DFT results

## polar o-phase (Pca21) Hf₀.₅Zr₀.₅O₂ (011) film with 8 layers of metal ions and vacuum on both sides, polar axis c, Hf and Zr in alternate planes, with 1 × (O replaced by N on the positive face and O replaced by F on the negative face) per 37 Å² cell
r2SCAN+rVV10 results
remark: not checked against measurements
⟨M–F⟩ bond length of 2-coordinated F at the negative polar (P⁻) termination: 2.20 Å
mean net atomic charge from Bader analysis for fluorine bonded to 2 cations on the face at the negative end of the polarisation: -0.79 e
⟨M–O⟩ bond length of 2-coordinated O at the negative polar (P⁻) termination: 2.03 Å
mean net atomic charge from Bader analysis for oxygen bonded to 2 cations on the face at the negative end of the polarisation: -1.27 e
⟨M–O⟩ bond length of 3-coordinated O at the negative polar (P⁻) termination: 2.11 Å
mean net atomic charge from Bader analysis for oxygen bonded to 3 cations on the face at the negative end of the polarisation: -1.31 e

## freestanding (001)-oriented tetragonal ZrO₂ (P42/nmc) thin film with a thickness of 6 cation layers, 2 oxygen per 26 Å² of each face exchanged for 2 fluorine apiece, indices for lattice parameters 3.6, 3.6 and 5.2 Å
r2SCAN+rVV10 results
remark: not checked against measurements; it may have no barrier to the lower form; only metastable
mean bond distance from F to its 2 nearest-neighbor cations at the surface where the vacuum level is higher: 2.11 Å
⟨q_Bader⟩ of F bound to 2 cations at the higher-E_vac surface: -0.75 e
mean bond distance from O to its 2 nearest-neighbor cations at the surface where the vacuum level is higher: 1.94 Å
⟨q_Bader⟩ of O bound to 2 cations at the higher-E_vac surface: -1.15 e

## a free-standing (001) film of 4 cation layers cut from polar orthorhombic (Pca21) HfO2, polar axis c, with 1 × (F⁻ added on the positive face and O replaced by F on the negative face) per 26 Å² cell
r2SCAN+rVV10 results
remark: not checked against measurements
⟨M–F⟩ bond length of 2-coordinated F at the negative polar (P⁻) termination: 2.13 Å
mean net atomic charge from Bader analysis for fluorine bonded to 2 cations on the face at the negative end of the polarisation: -0.76 e
⟨M–O⟩ bond length of 2-coordinated O at the negative polar (P⁻) termination: 1.98 Å
mean net atomic charge from Bader analysis for oxygen bonded to 2 cations on the face at the negative end of the polarisation: -1.20 e
⟨M–O⟩ bond length of 3-coordinated O at the negative polar (P⁻) termination: 2.16 Å
mean net atomic charge from Bader analysis for oxygen bonded to 3 cations on the face at the negative end of the polarisation: -1.34 e